Computed values

| Compound | Space group | System | Method | Result |
|---|---|---|---|---|
| ZrTi3Te8 | No. 166 | -1.5% axial strain in the [1-100] direction | HSE06+D3(BJ) | density of states within about 0.4 eV of the Fermi level 0.247 states/eV per atom |
| Re2As3P5 | No. 1 | - | PET-OMat-S (machine-learned potential) | shear modulus (Hill average) 78.75 GPa; Young's modulus (Hill average) 194.6 GPa; Poisson's ratio (Hill average) 0.235; longitudinal speed of sound in a polycrystal 5.665 km/s; transverse speed of sound in a polycrystal 3.332 km/s; elastic Debye temperature 422.7 K |